Relaxed structures from a DFT study of interstitial Be at the 30° Shockley partial in Si (Fd-3m)

They can include metastable forms and reference structures, such as a clean host or a free molecule. Learned potentials proposed many of the starting structures, and made any amorphous part.

The defect in the dipole's cell (BeSi576, charge +1, net moment 1 μB), relaxed in r2SCAN:
577
Lattice="20.5541 -18.8822 0.9265 19.5229 18.8822 -0.7957 0 0 15.3992" pbc="T T T"
Si 11.991 9.023 -0.322
Si 27.567 9.825 -0.26
Si 16.501 5.887 -0.154
Si 25.384 6.671 -0.172
Si 25.362 9.02 -0.182
Si 14.231 9.805 -0.209
Si 14.255 12.172 -0.192
Si 16.553 3.531 -0.086
Si 23.232 3.531 -0.07
Si 23.174 5.883 -0.124
Si 18.726 6.668 -0.125
Si 18.706 9.025 -0.142
Si 20.93 9.806 -0.135
Si 20.937 12.163 -0.107
Si 23.157 12.948 -0.131
Si 16.493 12.958 -0.126
Si 16.543 15.321 -0.059
Si 23.19 15.305 -0.065
Si 21.023 2.742 -0.046
Si 18.789 16.109 -0.025
Si 12.379 -0.409 0.143
Si 18.917 -0.396 0.082
Si 14.552 0.39 0.069
Si 21.123 0.388 0.062
Si 25.761 -2.748 0.25
Si 12.421 -2.776 0.269
Si 28.087 -6.662 0.399
Si 10.286 -6.029 0.442
Si 10.282 -3.722 0.44
Si 30.331 -3.447 0.436
Si 30.323 -5.841 0.498
Si 8.047 -6.725 0.559
Si 5.874 -2.774 0.673
Si 32.596 -2.696 0.788
Si 5.95 -0.393 0.852
Si 3.785 0.409 0.943
Si 39.535 -0.405 1.061
Si 37.343 0.41 1.112
Si 32.805 -0.344 1.248
Si 4.065 2.763 1.168
Si 6.333 3.529 1.246
Si 6.377 5.893 1.32
Si 33.107 3.657 1.491
Si 33.134 5.987 1.51
Si 8.626 6.646 1.517
Si 28.703 6.715 1.616
Si 28.689 9.056 1.635
Si 10.875 9.837 1.574
Si 9.184 -0.623 1.72
Si 10.95 2.693 1.681
Si 30.914 2.88 1.681
Si 13.137 5.876 1.678
Si 26.507 5.897 1.741
Si 15.357 9.027 1.729
Si 13.175 3.514 1.762
Si 26.557 3.544 1.793
Si 19.844 5.882 1.809
Si 15.368 6.665 1.755
Si 22.062 6.664 1.801
Si 22.038 9.017 1.787
Si 17.587 9.811 1.778
Si 24.254 9.799 1.752
Si 24.253 12.148 1.776
Si 17.602 12.172 1.803
Si 19.833 12.954 1.825
Si 24.483 0.391 1.941
Si 17.683 2.743 1.861
Si 24.357 2.744 1.853
Si 19.9 3.527 1.868
Si 19.879 15.312 1.894
Si 22.106 16.107 1.881
Si 15.599 -0.397 2.043
Si 22.277 -0.399 1.977
Si 28.831 -0.378 1.953
Si 11.245 0.367 2.04
Si 17.805 0.392 2.004
Si 17.973 -16.107 2.115
Si 20.197 -15.313 2.087
Si 20.18 -3.531 2.114
Si 15.726 -2.75 2.131
Si 22.398 -2.751 2.117
Si 20.244 -12.955 2.158
Si 22.473 -12.175 2.172
Si 15.828 -12.139 2.22
Si 15.826 -9.792 2.241
Si 22.489 -9.815 2.2
Si 18.042 -9.015 2.2
Si 24.721 -9.039 2.245
Si 18.017 -6.664 2.184
Si 24.709 -6.677 2.222
Si 13.57 -5.898 2.249
Si 20.235 -5.885 2.172
Si 13.527 -3.546 2.196
Si 26.903 -3.528 2.215
Si 26.94 -5.892 2.297
Si 9.167 -2.882 2.332
Si 29.127 -2.707 2.292
Si 30.888 0.619 2.275
Si 29.2 -9.854 2.399
Si 11.383 -9.048 2.366
Si 11.372 -6.713 2.38
Si 31.449 -6.662 2.456
Si 6.941 -5.957 2.503
Si 6.958 -3.618 2.548
Si 33.695 -5.899 2.644
Si 33.739 -3.528 2.705
Si 7.252 0.365 2.7
Si 36.006 -2.767 2.805
Si 2.708 -0.406 2.858
Si 0.515 0.401 2.908
Si 36.279 -0.411 3.031
Si 34.117 0.398 3.115
Si 7.476 2.705 3.154
Si 34.207 2.774 3.337
Si 32.023 6.741 3.449
Si 9.747 3.431 3.537
Si 9.752 5.822 3.476
Si 11.992 9.026 3.526
Si 29.789 3.725 3.562
Si 29.789 6.032 3.555
Si 11.988 6.645 3.575
Si 14.229 9.813 3.639
Si 27.582 9.809 3.589
Si 14.32 2.735 3.728
Si 27.654 2.769 3.723
Si 16.498 5.879 3.695
Si 23.185 5.882 3.724
Si 18.722 6.666 3.725
Si 25.395 6.675 3.675
Si 18.706 9.025 3.706
Si 25.368 9.024 3.667
Si 20.93 9.807 3.714
Si 14.249 12.184 3.657
Si 20.942 12.165 3.739
Si 16.491 12.955 3.732
Si 23.165 12.951 3.716
Si 27.695 0.402 3.847
Si 21.031 2.743 3.801
Si 16.548 3.523 3.765
Si 23.24 3.529 3.777
Si 16.543 15.315 3.806
Si 23.209 15.308 3.778
Si 18.783 16.107 3.835
Si 18.959 -0.394 3.92
Si 25.525 -0.4 3.915
Si 21.164 0.391 3.899
Si 21.277 -16.115 4.004
Si 23.519 -15.322 4.026
Si 19.058 -2.747 4.028
Si 12.227 -0.427 4.05
Si 14.441 0.386 3.95
Si 16.887 -15.303 4.06
Si 23.576 -12.962 4.099
Si 16.922 -12.948 4.123
Si 19.141 -12.165 4.092
Si 19.147 -9.809 4.12
Si 21.371 -9.03 4.121
Si 21.35 -6.674 4.105
Si 16.904 -5.885 4.11
Si 23.576 -5.897 4.131
Si 16.849 -3.534 4.055
Si 23.524 -3.541 4.064
Si 12.414 -2.772 4.127
Si 25.744 -2.748 4.102
Si 25.818 -12.189 4.162
Si 25.843 -9.822 4.183
Si 14.714 -9.018 4.175
Si 14.693 -6.67 4.162
Si 28.091 -6.664 4.247
Si 12.507 -9.814 4.262
Si 28.083 -9.044 4.297
Si 10.242 -5.908 4.301
Si 30.329 -5.846 4.342
Si 10.222 -3.548 4.305
Si 30.342 -3.457 4.277
Si 8.045 -6.726 4.41
Si 5.913 -2.794 4.515
Si 32.625 -2.734 4.634
Si 6.125 -0.431 4.638
Si 3.915 0.39 4.746
Si 30.932 0.609 4.729
Si 32.984 -0.405 5.019
Si 39.486 -0.407 4.955
Si 37.295 0.4 5.017
Si 4.08 2.754 5.007
Si 6.344 3.517 5.08
Si 6.384 5.885 5.161
Si 33.133 3.618 5.282
Si 33.142 5.957 5.339
Si 30.936 2.862 5.382
Si 8.63 6.641 5.362
Si 10.873 9.835 5.423
Si 10.923 2.679 5.545
Si 13.128 5.865 5.53
Si 28.696 6.726 5.516
Si 28.687 9.062 5.513
Si 13.16 3.499 5.615
Si 26.541 3.549 5.645
Si 26.5 5.901 5.6
Si 15.363 6.654 5.601
Si 22.064 6.663 5.648
Si 15.358 9.015 5.57
Si 22.037 9.016 5.635
Si 17.588 9.805 5.628
Si 24.252 9.797 5.602
Si 24.248 12.145 5.63
Si 28.985 -0.363 5.697
Si 17.69 2.745 5.709
Si 24.346 2.745 5.714
Si 19.906 3.528 5.716
Si 19.847 5.883 5.657
Si 17.608 12.165 5.652
Si 19.838 12.951 5.672
Si 19.89 15.309 5.739
Si 22.118 16.106 5.723
Si 15.635 -0.398 5.848
Si 17.832 0.393 5.826
Si 24.444 0.391 5.835
Si 20.183 -15.316 5.943
Si 22.248 -0.402 5.857
Si 17.956 -16.114 5.966
Si 20.237 -12.959 6.01
Si 22.466 -12.173 6.024
Si 22.486 -9.814 6.05
Si 18.04 -9.02 6.049
Si 18.014 -6.668 6.037
Si 20.231 -5.889 6.024
Si 13.534 -3.551 6.045
Si 20.174 -3.535 5.966
Si 15.732 -2.751 5.973
Si 22.389 -2.754 5.969
Si 11.088 0.349 5.989
Si 15.827 -12.147 6.06
Si 15.824 -9.799 6.088
Si 24.72 -9.036 6.095
Si 24.712 -6.673 6.07
Si 13.575 -5.902 6.092
Si 26.947 -5.885 6.142
Si 26.913 -3.517 6.058
Si 29.149 -2.697 6.123
Si 29.2 -9.859 6.247
Si 11.385 -9.057 6.189
Si 11.377 -6.721 6.182
Si 31.443 -6.665 6.307
Si 9.139 -2.869 6.309
Si 6.935 -5.962 6.358
Si 6.94 -3.623 6.426
Si 33.689 -5.906 6.505
Si 33.729 -3.536 6.575
Si 35.99 -2.769 6.667
Si 2.77 -0.406 6.659
Si 0.575 0.398 6.724
Si 7.086 0.393 6.651
Si 36.155 -0.406 6.929
Si 9.138 -0.618 6.962
Si 33.951 0.414 7.044
Si 7.447 2.722 7.023
Si 34.165 2.776 7.19
Si 9.744 5.824 7.329
Si 32.031 6.718 7.285
Si 9.732 3.438 7.393
Si 29.849 3.546 7.38
Si 29.833 5.907 7.394
Si 11.983 6.642 7.425
Si 11.991 9.02 7.373
Si 27.567 9.822 7.444
Si 16.501 5.887 7.544
Si 25.384 6.672 7.529
Si 25.362 9.02 7.519
Si 14.235 9.79 7.482
Si 14.263 12.151 7.492
Si 27.845 0.416 7.633
Si 14.333 2.736 7.574
Si 27.661 2.763 7.562
Si 16.554 3.531 7.613
Si 23.234 3.53 7.634
Si 23.175 5.883 7.577
Si 18.726 6.668 7.575
Si 18.706 9.024 7.558
Si 20.93 9.806 7.564
Si 20.937 12.162 7.592
Si 16.497 12.949 7.578
Si 23.157 12.948 7.568
Si 23.19 15.304 7.634
Si 25.634 -0.4 7.733
Si 21.025 2.741 7.656
Si 16.554 15.312 7.65
Si 18.797 16.104 7.68
Si 21.284 -16.117 7.847
Si 12.379 -0.408 7.842
Si 18.918 -0.396 7.783
Si 14.552 0.39 7.768
Si 21.124 0.388 7.764
Si 16.862 -15.313 7.911
Si 23.526 -15.326 7.867
Si 23.579 -12.966 7.942
Si 19.133 -12.171 7.943
Si 16.841 -3.534 7.907
Si 23.526 -3.538 7.91
Si 25.751 -2.752 7.944
Si 19.05 -2.749 7.88
Si 16.91 -12.956 7.97
Si 25.822 -12.198 8.006
Si 19.145 -9.814 7.969
Si 25.842 -9.829 8.029
Si 14.708 -9.027 8.022
Si 21.369 -9.032 7.971
Si 14.682 -6.677 8.014
Si 21.352 -6.675 7.954
Si 16.894 -5.887 7.961
Si 23.578 -5.896 7.979
Si 12.421 -2.775 7.968
Si 12.495 -9.815 8.106
Si 28.081 -9.05 8.144
Si 28.082 -6.67 8.096
Si 10.284 -6.025 8.14
Si 10.28 -3.719 8.139
Si 30.318 -3.461 8.125
Si 30.318 -5.851 8.194
Si 8.047 -6.727 8.261
Si 5.874 -2.775 8.372
Si 32.588 -2.738 8.497
Si 5.949 -0.394 8.549
Si 3.785 0.407 8.64
Si 39.543 -0.41 8.772
Si 37.35 0.398 8.82
Si 4.063 2.761 8.865
Si 6.331 3.526 8.944
Si 32.817 -0.402 8.979
Si 6.374 5.89 9.019
Si 33.107 3.599 9.159
Si 33.139 5.945 9.192
Si 8.624 6.64 9.216
Si 30.905 2.857 9.346
Si 28.706 6.709 9.32
Si 28.691 9.052 9.341
Si 10.873 9.826 9.271
Si 9.183 -0.621 9.418
Si 10.95 2.693 9.38
Si 13.136 5.877 9.377
Si 26.508 5.897 9.443
Si 15.357 9.024 9.428
Si 13.175 3.514 9.461
Si 26.562 3.545 9.497
Si 19.844 5.882 9.51
Si 15.368 6.663 9.454
Si 22.061 6.664 9.502
Si 22.037 9.017 9.487
Si 17.588 9.808 9.479
Si 24.253 9.8 9.452
Si 24.252 12.149 9.476
Si 17.604 12.169 9.507
Si 19.834 12.951 9.526
Si 28.822 -0.396 9.641
Si 24.487 0.39 9.644
Si 17.682 2.744 9.562
Si 24.361 2.744 9.56
Si 19.9 3.527 9.569
Si 19.884 15.308 9.597
Si 22.109 16.105 9.583
Si 15.598 -0.397 9.742
Si 22.279 -0.4 9.68
Si 11.245 0.368 9.739
Si 17.804 0.393 9.704
Si 17.959 -16.117 9.805
Si 20.187 -15.318 9.789
Si 20.178 -3.534 9.813
Si 15.726 -2.75 9.829
Si 22.396 -2.753 9.817
Si 20.238 -12.961 9.856
Si 15.824 -12.153 9.91
Si 22.469 -12.18 9.871
Si 15.822 -9.803 9.936
Si 22.484 -9.821 9.898
Si 18.039 -9.023 9.897
Si 24.716 -9.046 9.943
Si 18.016 -6.669 9.883
Si 24.702 -6.685 9.919
Si 13.57 -5.899 9.946
Si 20.234 -5.888 9.871
Si 13.527 -3.547 9.895
Si 26.886 -3.541 9.908
Si 30.89 0.589 9.93
Si 26.932 -5.904 9.994
Si 9.166 -2.879 10.031
Si 29.107 -2.727 9.976
Si 29.196 -9.862 10.098
Si 11.384 -9.05 10.051
Si 11.372 -6.714 10.074
Si 31.443 -6.677 10.152
Si 6.94 -5.956 10.203
Si 6.958 -3.617 10.248
Si 33.704 -5.951 10.331
Si 33.752 -3.598 10.37
Si 7.252 0.365 10.399
Si 36.002 -2.776 10.51
Si 2.717 -0.409 10.559
Si 0.527 0.398 10.611
Si 36.293 -0.412 10.754
Si 34.103 0.332 10.869
Si 7.476 2.705 10.853
Si 34.208 2.783 11.053
Si 32.016 6.747 11.111
Si 9.747 3.43 11.237
Si 29.822 3.694 11.248
Si 9.752 5.821 11.176
Si 11.991 9.023 11.227
Si 29.795 6.011 11.26
Si 11.988 6.644 11.275
Si 14.231 9.805 11.341
Si 27.582 9.811 11.289
Si 14.319 2.736 11.428
Si 27.669 2.767 11.428
Si 16.495 5.882 11.397
Si 23.184 5.883 11.424
Si 18.721 6.665 11.426
Si 25.394 6.675 11.375
Si 18.705 9.023 11.407
Si 25.368 9.025 11.367
Si 20.929 9.807 11.414
Si 14.252 12.172 11.361
Si 20.943 12.164 11.44
Si 16.491 12.955 11.434
Si 23.165 12.95 11.417
Si 27.709 0.401 11.541
Si 21.031 2.743 11.502
Si 16.545 3.525 11.466
Si 23.24 3.529 11.478
Si 16.54 15.317 11.512
Si 23.212 15.308 11.479
Si 18.784 16.104 11.535
Si 18.959 -0.394 11.62
Si 25.533 -0.403 11.618
Si 14.439 0.387 11.65
Si 21.164 0.39 11.6
Si 21.278 -16.117 11.702
Si 23.518 -15.325 11.724
Si 19.058 -2.746 11.728
Si 12.226 -0.427 11.749
Si 16.905 -15.314 11.776
Si 16.916 -12.952 11.818
Si 23.572 -12.967 11.798
Si 19.14 -12.171 11.792
Si 19.144 -9.812 11.819
Si 21.37 -9.033 11.82
Si 21.349 -6.676 11.805
Si 16.905 -5.885 11.808
Si 23.576 -5.899 11.831
Si 16.849 -3.534 11.754
Si 23.523 -3.543 11.764
Si 12.414 -2.772 11.826
Si 25.745 -2.751 11.801
Si 25.813 -12.197 11.862
Si 12.506 -9.807 11.947
Si 25.834 -9.833 11.882
Si 14.716 -9.017 11.868
Si 14.693 -6.669 11.859
Si 28.069 -6.693 11.945
Si 28.072 -9.065 11.996
Si 10.242 -5.908 11.997
Si 30.302 -5.896 12.043
Si 10.222 -3.548 12.002
Si 30.28 -3.524 11.957
Si 8.045 -6.724 12.11
Si 5.915 -2.793 12.215
Si 32.566 -2.919 12.265
Si 6.13 -0.431 12.338
Si 3.921 0.39 12.447
Si 30.96 0.536 12.367
Si 39.503 -0.412 12.657
Si 37.317 0.404 12.727
Si 4.083 2.753 12.706
Si 32.989 -0.648 12.76
Be 33.051 1.555 12.785
Si 6.346 3.517 12.779
Si 6.383 5.884 12.861
Si 33.17 3.778 13.04
Si 33.138 6.104 13.04
Si 30.979 2.85 13.093
Si 8.629 6.639 13.063
Si 10.871 9.83 13.125
Si 10.922 2.679 13.246
Si 13.127 5.866 13.231
Si 28.698 6.721 13.214
Si 28.689 9.06 13.21
Si 13.159 3.499 13.315
Si 26.549 3.548 13.345
Si 26.501 5.9 13.298
Si 15.361 6.657 13.305
Si 22.063 6.664 13.347
Si 15.355 9.02 13.278
Si 22.037 9.016 13.335
Si 17.587 9.805 13.328
Si 24.252 9.798 13.301
Si 24.248 12.146 13.33
Si 28.986 -0.363 13.404
Si 17.687 2.745 13.408
Si 24.351 2.745 13.413
Si 19.903 3.528 13.415
Si 19.846 5.882 13.356
Si 17.607 12.165 13.353
Si 19.838 12.951 13.373
Si 19.89 15.309 13.441
Si 22.119 16.106 13.423
Si 15.633 -0.398 13.547
Si 17.83 0.394 13.525
Si 24.448 0.391 13.535
Si 20.197 -15.311 13.644
Si 22.251 -0.4 13.556
Si 17.974 -16.112 13.681
Si 20.239 -12.954 13.711
Si 22.47 -12.17 13.724
Si 22.488 -9.811 13.75
Si 18.049 -9.009 13.749
Si 18.017 -6.659 13.737
Si 20.235 -5.884 13.724
Si 13.533 -3.551 13.744
Si 20.177 -3.531 13.666
Si 15.731 -2.751 13.671
Si 22.393 -2.752 13.671
Si 11.088 0.349 13.689
Si 15.857 -12.12 13.761
Si 15.831 -9.776 13.787
Si 24.722 -9.034 13.795
Si 24.714 -6.67 13.771
Si 13.575 -5.902 13.79
Si 26.95 -5.883 13.843
Si 26.917 -3.512 13.758
Si 29.162 -2.703 13.826
Si 29.197 -9.862 13.949
Si 11.385 -9.056 13.882
Si 11.377 -6.72 13.877
Si 31.438 -6.673 14.012
Si 9.141 -2.871 14.009
Si 6.935 -5.959 14.057
Si 6.941 -3.622 14.127
Si 33.685 -5.916 14.205
Si 33.711 -3.544 14.267
Si 35.967 -2.752 14.357
Si 2.777 -0.407 14.359
Si 0.585 0.4 14.425
Si 7.088 0.393 14.353
Si 36.136 -0.378 14.611
Si 9.139 -0.619 14.664
Si 33.937 0.49 14.704
Si 7.447 2.722 14.723
Si 34.201 2.86 14.943
Si 9.745 5.826 15.031
Si 32.017 6.755 15.012
Si 9.732 3.439 15.094
Si 29.871 3.534 15.104
Si 29.835 5.903 15.088
Si 11.984 6.644 15.127
Si 27.854 0.42 15.347
Si 14.332 2.736 15.274
Si 27.671 2.764 15.259
Si 25.639 -0.399 15.431
Si 21.294 -16.115 15.548
Si 16.904 -15.275 15.618
Si 23.533 -15.323 15.566
Si 23.582 -12.963 15.643
Si 19.147 -12.151 15.645
Si 16.841 -3.531 15.606
Si 23.533 -3.533 15.612
Si 19.051 -2.748 15.579
Si 16.927 -12.926 15.679
Si 25.825 -12.194 15.706
Si 19.154 -9.798 15.671
Si 25.845 -9.825 15.73
Si 14.71 -9.019 15.726
Si 21.377 -9.022 15.672
Si 14.683 -6.671 15.714
Si 21.358 -6.667 15.654
Si 16.895 -5.884 15.661
Si 23.584 -5.89 15.68
Si 12.49 -9.786 15.81
Si 28.083 -9.044 15.845
